First-principles data

| Compound | Space group | Case | Theory | Remark | Result |
|---|---|---|---|---|---|
| BaSrSi (barium strontium silicide) | F-43m, no. 216 | - | DFT (PBEsol) | without LO-TO splitting | ω_max(Γ) 167 cm-1 |
| vanadium aluminium carbide MAX phase | - | - | PET-OMAD-S (machine-learned potential) | - | volume 12 Å^3/atom |
| YBS3 | C2/m, no. 12 | - | DFT (PBEsol) | without LO-TO splitting | ω_max(Γ) 686 cm-1 |
| Ba2SrPbSe4 (barium strontium lead selenide) | P2/m, no. 10 | - | DFT (PBEsol) | - | Voigt–Reuss–Hill shear modulus 24.44 GPa; E_Hill 61.97 GPa; Poisson's ratio ν_H in the Hill approximation 0.268; longitudinal wave velocity of the polycrystalline aggregate 3.664 km s⁻¹; S-wave velocity of the polycrystalline material 2.064 km s⁻¹ |
| MoPbO2 (molybdenum lead oxide) | C2/m, no. 12 | - | HSE12s | - | computed bandgap energy 0.0 eV |
| Zr2SiP3 | P-4m2, no. 115 | - | DFT (PBEsol) | - | computed bandgap energy 0.0 eV |
| Ba4PI2Br3 | Cm, no. 8 | - | r2SCAN meta-GGA | doubtful | m_h* (harmonic average over directions) 3.257 m_e |
| CrRh4 intermetallic | I4/m, no. 87 | - | AM05+SOC | - | net spin moment 0.3 μ_B/atom |
| LiNiTe2 | R-3m | - | AM05 | - | volume 21 Å^3/atom |
| SbAsN6 | R3, no. 146 | under uniaxial strain of +0.5% in the [11-20] direction | r2SCAN meta-GGA | - | mean lateral strain ε_lat -0.152 % |
| ordered CdS0.2Se0.6Te0.2 | R3m, no. 160 | under uniaxial strain of +1.2% in the [11-20] direction | r2SCAN meta-GGA | - | cell length a 4.353 Å; lattice parameter c 53.31 Å; density ρ 5.411 g/cc; mean nearest-neighbour (NN) spacing 2.642 Å; shortest center-to-vertex distance in the S coordination polyhedron 2.538 Å; longest S bond length in the first coordination shell 2.622 Å |
| Ag2In | Cmcm | +0.75% biaxial strain in the (001) plane | r2SCAN meta-GGA | doubtful: the k-mesh, or the interpolation on it, may be too coarse | out-of-plane strain ε_⊥ for the (001) orientation -0.662 % |
| AgPS | Pnma | - | SevenNet-0 (machine-learned potential) | - | volume 22 Å^3/atom |
| RbHgBiBr3Cl3 | P1 | - | AM05 | - | volume 38 Å^3/atom |
| Ir2ZnGe (iridium zinc germanide) | P4/mmm, no. 123 | - | DFT (PBEsol) | - | volume 14 Å^3/atom |
| Sr2Au | Pnnm | +2.4% biaxial strain in the (010) plane | r2SCAN+SOC | - | density of electronic states g(E) within roughly 0.2 eV on either side of the Fermi level 0.595 states/eV per atom; energy relative to the unstrained structure 3.766 meV atom⁻¹; average in-plane stress (σ_xx + σ_yy)/2 (tensile > 0) 0.560 GPa |